Calculated properties

Task: estimate the HSE06 hybrid DFT result for Hf5NbB4 (P4/m).
Answer: formation energy -0.51 eV per atom

Q: What does r2SCAN meta-GGA give for the N_P defect (site 1 of 5) in AlGa5P5As (P3m1) (1 in 15)?
A: The substitution energy is 1.07 eV.